Simulation summary

beta-GaAlO₃, under biaxial strain of +1.2% in the (010) plane by DFT-PBE -> effective mass of electrons 0.31 m0
Mo₄Se₅S₃ in Cm, uniaxial strain ε = -1% along [010] by LAK -> hole effective mass (harmonic mean over directions) 0.867 m0
CsPbBrCl₂ perovskite in P4/mmm by PET-OMat-S (machine-learned potential) (remark: without LO-TO splitting) -> ω_max(Γ) 103 cm-1
Ho3ScN4 in Pm-3m by SevenNet-l3i5 (machine-learned potential) (remark: not the ground state) -> isotropic shear modulus μ (Hill approximation) 117.2 GPa, Hill-averaged Young's modulus 286.1 GPa, elastic stiffness constant C11 323.5 GPa, elastic stiffness constant C12 93.80 GPa, elastic stiffness constant C44 118.8 GPa
Pb₇S₄Se₃ in R3̄m, R3̄m-type order, 14% pairs of dissimilar atoms by SCAN (remark: doubtful: it includes the strain energy of another functional's geometry) -> formation enthalpy -0.6 eV/atom
Ti₃NbO₈ in P4̄m2 by WC -> near-Fermi-level density of states (DOS, window half-width ≈ 0.4 eV) 0.392 states/eV per atom, spin polarization P close to the Fermi level 47.07 %, maximum local spin moment 0.172 Bohr magnetons
Na₂Bi₂S₃Se in Imm2, uniaxial strain ε = -2.4% along [010] by DFT-PBE -> atomic volume 24 Å³/atom
Al₂CS in P3m1 by DFT (r2SCAN) -> calculated smallest direct gap 2.521 eV
YSc₂N₃ in P3̄m1 by PET-OMAD-S+D3(BJ) (machine-learned potential) -> isotropic shear modulus μ (Hill approximation) 155.8 GPa, Hill-averaged Young's modulus 370.3 GPa, elastic stiffness constant C11 396.9 GPa, elastic stiffness constant C12 97.12 GPa, elastic stiffness constant C13 96.40 GPa, elastic stiffness constant C33 407.6 GPa
rock-salt ScN in Fm-3m, -3% biaxial strain in the (001) plane, other dimensions held by DFT-PBEsol -> near-Fermi-level density of states (DOS, window half-width ≈ 0.2 eV) 0.037 states/eV per atom, energy relative to the unstrained structure 38.17 meV/atom, direction-averaged in-plane stress σip (positive for tension) -19.48 GPa
Sb2B3N5 in R3m, -1% uniaxial strain along [0001] by DFT-PBEsol -> near-Fermi-level density of states (DOS, window half-width ≈ 0.2 eV) 0.261 states/eV per atom, energy relative to the unstrained structure 1.030 meV/atom, σ (uniaxial, tension positive) -3.721 GPa
Cs₂GeI₆ in Fm3̄m by PW91 (remark: without LO-TO splitting) -> ω_max(Γ) 149 cm-1